DFT results

CoPtCu (P3m1)
functional: AM05
DOS near E$_{F}$ (about ±0.4 eV): 0.949 states/eV per atom
spin polarisation near the Fermi level: -62.64 %
largest local magnetic moment (spin contribution): 1.836 μ_B

A15 Zr$_{3}$Sn, Y substitutional on Zr, 1 of 24 replaced
functional: WC
DOS near E$_{F}$ (about ±0.4 eV): 1.224 states/eV per atom